DFT results

CCSD(T)//ωB97X-D3(BJ) predicts that gaseous SiF(SH) (name: fluoro(sulfanyl)silicon) (remark: not checked against measurements) has a vertical ionization energy of 9.72 eV, an adiabatic ionisation energy of 9.42 eV, an electron affinity (vertical) of 0.28 eV, an adiabatic electron affinity EA_ad of 0.58 eV and a vertical detachment energy (VDE) of the anion of 1.11 eV.
r2SCAN-D4/SMD//B3LYP-D4 gives the aqueous cleavage of the Si-Ge bond of Si(OSiH3)2(GeH3)-GeH3 (a cluster model of SiGe under its native oxide) by OH⁻ (3 further explicit waters, etchant at 1 mol/L, associative path) (remark: this method missed its lab check; the change with temperature is unreliable; ωB97M-V's barriers for Ge and SiGe are far above those from measured etch rates) a common logarithm of the transition-state theory (TST) rate per bond per second in 1 molar etchant at 80 °C of 6.5.
HSE06 predicts that a Mo_Hf center in HfO2 (Pca21, No. 29) has a highest stable defect charge state of 2 e and a lowest stable charge state q of -4 e.
ωB97M(2)//PBE0-D3(BJ) gives the gas-phase reaction Te(tBu)2 + HF → Te(tBu)F + isobutane (remark: not checked against measurements; the barrier from the reactants' complex may be much higher) a one-step barrier height in enthalpy at 298 K with respect to the free reactants of 206.3 kJ mol⁻¹.
optB88-vdW//rev-vdW-DF2 predicts that the (101) surface of TiSi (Pnma) (outer planes as cut: TiSi/Si/Si/Si at depths of 0.0/0.4/1.2/1.5 Å, axes: 6.5 × 3.6 × 5.0 Å) (remark: not checked against measurements) has a work function of 4.52 eV.
PBEsol ΔSCF on HSE06 geometries predicts that a Si atom (bonded to 2 O at 1.63 Å, 1 S at 2.12 Å and 1 Si at 2.31 Å; bonded to the added S; 0.1 Å into the Si from the interface) at a regular Si-Si bond with added S (charge 0; 1.5 Å into the Si from the interface) in a stack of SiO2 on Si(001) (model 3) (remark: atoms' shifts narrowly missed their lab check; one small model of the interface; the frozen core made Si's shifts 12% too large in test molecules) has a Si 2p binding energy minus its mean over interior atoms of the silicon without the defect of 2.13 eV, a silicon 2p chemical shift excluding final-state screening, referred to the average photoemission line inside the Si without the defect of 1.29 eV and a final-state contribution to the Si 2p core-level shift relative to the mean line inside defect-free Si of 0.84 eV.
PBEsol on rescaled r2SCAN geometries predicts that O trapped at a vacancy in Cu (Fm-3m, No. 225) (vacancies in equilibrium, under 1 bar each of H2O and H2, if no compound forms) (remark: not checked against measurements) has a log10 of the oxygen solubility (atoms per host atom) at 100 °C of -40.5, a log10 of the oxygen solubility (atoms per host atom) at 400 °C of -22.8 and a log10 of the oxygen solubility (atoms per host atom) at 800 °C of -14.4.
HSE06 gives interstitial La in 4H-SiC (P63mc) (in the lowest form on its migration path) (remark: not checked against measurements) a lowest of the three principal elastic dipole components, charge +3, Fermi level pinned to the VBM (positive = lattice dilation) of 19.9 eV, an intermediate principal value of the force dipole tensor (elastic dipole, positive for dilation of the crystal) in the +3 charge state, EF at the valence band top of 45.4 eV and a largest principal value of the elastic dipole tensor in charge state +3 with the Fermi level at the VBM (positive for lattice expansion) of 47.7 eV.
r2SCAN+rVV10 gives the reaction Si-N + NH3 → Si-NH2 + H-N of one molecule with one Si-N bond in Si3N4 (amorphous) (at one 1.8 Å bond picked for a low transition state, with the attacked Si bonded to 4 N, and the leaving N to 3 Si at angles of 114° and 115° to the bond) (remark: a learned potential made the glass; other bonds change too; the attacked bond doesn't fully break) a transition-state ΔZPE with respect to the free molecule and the bare glass of 0.04 eV and a ΔE_ZPE for the reaction (starting from the free gas and the empty glass) of 0.15 eV.
HISS predicts that a-Al2O3/a-InGaZn4O7 interface with a nearby oxygen vacancy (0.2 Å into the amorphous Al2O3 from interface 1) (remark: one site in one model; a nearby site is lower; a lower state of another sort isn't counted; a lower structure may be missing; the same calculation in HSE06 missed its lab check) has a (+2/0) charge transition level above the VBM of amorphous InGaZn4O7 of 3.15 eV.
r2SCAN on r2SCAN+rVV10 geometries gives reacted HCHO (inserted into a surface Si-O bond) on non-crystalline SiO2 carrying 4.1 OH per nm² of surface (coverage 0.69 per nm²) (remark: one small patch, and a learned potential made the glass; the surface is metastable, as it has a lower form; other products may be lower) a ΔE_vac relative to the adsorbate-free surface of -0.32 eV.
ωB97M-V/SMD//B3LYP-D4 gives the aqueous cleavage of the Ge-O bond of GeH(GeH3)2-OH (a cluster model of germanium) by H2O2 (keeping its O-O bond) (3 further explicit waters, etchant at 1 mol/L, associative path) (remark: this method missed its lab check) a ΔGRC relative to isolated reactants (T = 25 °C) of 22.2 kJ mol⁻¹, a ΔG‡(TS1) relative to separated reactants (Ge–O formation + 2 H transfers, 25 °C) of 99.6 kJ mol⁻¹, a ΔG(INT) vs. separated reactants (adduct, 25 °C) of 97.4 kJ mol⁻¹, a ΔG_TS2 (Ge-O breaking + 2 H transfers, T = 25 °C, relative to the free reactants) of 97.8 kJ mol⁻¹ and a ΔGPC relative to isolated reactants (T = 25 °C) of 15.3 kJ mol⁻¹.